According to GGA-PBEsol, Re_Mo at the 1/2⟨111⟩ edge dislocation in Mo (molybdenum) (No. 229) (Burgers vector 1/2⟨111⟩, line along ⟨112⟩, glide plane (110), one defect per 7.7 Å of line) has a shortest interatomic distance to Re at the core of 2.46 angstrom, a q_Löwdin(Re) at the dislocation core of 0.14 e, a core-centre distance of the minimum-energy site of 0.7 angstrom and an excess Voronoi volume of the lowest-energy site, evaluated in the undecorated dislocation core of -3.3 %.